First-principles data

optB88-vdW run on carbon diselenide (CSe2) (P42/mnm, No. 136), under 3 GPa pressure finished: volume = 24.0 Å3/atom
r2SCANh run on LuO8ScTa2 (P2, No. 3) finished: calculated minimum direct band gap = 5.528 eV
DFT (PBEsol) run on B4UW (Cmmm, No. 65), +2% equibiaxial strain in (001) (remark: doubtful) finished: maximum spin magnetic moment on a single atom = 0.556 μB
PBE0-1/3 run on Ca2BiGaS5 (Cmc21), at 6 GPa finished: calculated VBM–CBM gap = 3.57 eV